Computed values

formula, space group, system, method, result, observed
SnIr3V2, P4/mmm, -, vdW-DF2, electronic DOS in a window of about ±0.2 eV centered on the Fermi energy 1.237 states/eV per atom, -
L12 Pt3V, -, -, WC, electronic DOS in a window of about ±0.2 eV centered on the Fermi energy 1.103 states/eV per atom; average band velocity magnitude at E_F 2.440 10⁵ m/s; spin polarization near the Fermi level 73.67 %; largest local magnetic moment (spin contribution) 1.422 Bohr magnetons, "Pt3V (phase not stated): ordered moment 1 μB (for V, 1.7 K, atomically ordered)"
Ba2VS2Se2, I4/mmm, -, PBEsol+SOC, electronic DOS in a window of about ±0.2 eV centered on the Fermi energy 0.458 states/eV per atom; largest local magnetic moment (spin contribution) 0.980 Bohr magnetons; magnitude of the largest atomic orbital magnetic moment 0.032 Bohr magnetons, -
Li3Ni, P4/mmm, on the lattice of NiAu3, r²SCAN, electronic DOS in a window of about ±0.2 eV centered on the Fermi energy 0.448 states/eV per atom; average band velocity magnitude at E_F 5.879 10⁵ m/s; Drude plasma energy ħω_p averaged over directions 5.528 eV; ab-plane unscreened plasma frequency 5.718 eV; Drude plasma frequency for light polarized along c 5.127 eV; orientationally averaged ρλ figure of merit 10.71 10⁻¹⁶ Ω m², -
CuAgCaSi2, I-4m2, -, PBEsol, electronic DOS in a window of about ±0.2 eV centered on the Fermi energy 0.284 states/eV per atom; Hill shear modulus 50.54 GPa; Hill Young's modulus E_H 128.9 GPa; c11 162.3 GPa; c12 39.82 GPa; c13 71.61 GPa, -
WTaS3Te, P3m1, -, HSE06+D3(BJ), electronic DOS in a window of about ±0.2 eV centered on the Fermi energy 0.341 states/eV per atom; Hill shear modulus 46.97 GPa; Hill Young's modulus E_H 115.6 GPa; c11 229.3 GPa; c12 51.15 GPa; c13 13.00 GPa, -
MoNbTiSi, P4mm, -, AM05, electronic DOS in a window of about ±0.2 eV centered on the Fermi energy 0.774 states/eV per atom; average band velocity magnitude at E_F 3.305 10⁵ m/s, -
Ti3Si, Cmcm, -, mBEEF, electronic DOS in a window of about ±0.2 eV centered on the Fermi energy 0.852 states/eV per atom, -